TiSi₂ [Fddd], iridium incorporated on the titanium sublattice, with a the shortest axis and c the longest / DFT (r2SCAN) (remark: not checked against measurements) / formation energy relative to the most stable Ir site in the extreme Ti-rich limit, where a native defect has zero formation energy: 0.59 eV / formation energy relative to the most stable Ir site in the extreme Si-rich limit, where a native defect has zero formation energy: 0.00 eV / relative formation energy of Ir (most stable site = 0) at chemical potentials midway between the two limits: 0.00 eV
RuAl [Pm3̄m], iridium incorporated on the ruthenium sublattice / DFT (PBEsol) (remark: not checked against measurements) / formation energy relative to the most stable Ir site in the extreme Ru-rich limit, where a native defect has zero formation energy: 0.00 eV / formation energy relative to the most stable Ir site in the extreme Al-rich limit, where a native defect has zero formation energy: 0.00 eV / relative formation energy of Ir (most stable site = 0) at chemical potentials midway between the two limits: 0.00 eV
CuAl2 [I4/mcm], Ir on Cu's site / RPBE (remark: not checked against measurements) / formation energy relative to the most stable Ir site in the extreme Cu-rich limit, where a native defect has zero formation energy: 0.00 eV / formation energy relative to the most stable Ir site in the extreme Al-rich limit, where a native defect has zero formation energy: 0.00 eV / relative formation energy of Ir (most stable site = 0) at chemical potentials midway between the two limits: 0.00 eV
NiSi [Pnma], iridium incorporated on the nickel sublattice / DFT (r2SCAN) (remark: not checked against measurements) / formation energy relative to the most stable Ir site in the extreme Ni-rich limit, where a native defect has zero formation energy: 0.00 eV / formation energy relative to the most stable Ir site in the extreme Si-rich limit, where a native defect has zero formation energy: 0.00 eV / relative formation energy of Ir (most stable site = 0) at chemical potentials midway between the two limits: 0.00 eV